We ran r2SCAN on rhombohedral Hf2Zr2Tl2C3 (R-3m) (nonmagnetic calculation) and found that its density is 10.78 g/cc, its cohesive energy (E_coh) is 6.47 eV per atom and its D(E_F) is 0.34 per eV per atom.
We ran r2SCAN on monoclinic calcium nitride (C2/m) and found that its mean atomic volume is 16.8 Å3/atom.
When cubic LiMg31O32 (Pm-3m) is calculated with r2SCAN, the mean atomic volume is 9.3 Å3/atom.
We ran r2SCAN on trigonal lutetium trifluoride (P-3c1) and found that its ΔE_f is -4.35 eV per atom. Measurements on LuF3 (Pnma) find a formation enthalpy of -1701 kJ/mol (298 K).
When orthorhombic Al3AsP2 (Imm2) is calculated with r2SCAN+rVV10, the mean atomic volume is 21.1 Å3/atom.
We ran r2SCANh on triclinic Zn15PdSn8O32 (P-1) and found that its theoretical band gap with SOC is 0.94 eV, its density is 6.53 g/cc and its formation energy with respect to competing phases is 49 meV atom⁻¹.
When triclinic Na2Co5O10 (P-1) is calculated with r2SCAN+U+rVV10, the site magnetic moment (max.) is 1.03 Bohr magnetons, the saturation magnetic polarisation J_s is 0.00 T and the min(E_non-FM) − E_FM is -19 meV per magnetic atom.
When Pt4CuAl (Cmmm) is calculated with r2SCAN, the magnetic moment is 0.00 Bohr magnetons per atom.